Computed values

Ag12Zn3Ga (P4/mmm, #123), neutral silver vacancy (V_{Ag}) (site 3 of 5), 32-atom cell, chemical potentials of the pure elements by HSE (remark: doubtful: it includes the strain energy of another functional's geometry) → defect formation enthalpy ΔH_f 0.57 eV
Fr2NaAlCl6 (Fm-3m, #225) by HSE → heat of formation -1.92 eV atom⁻¹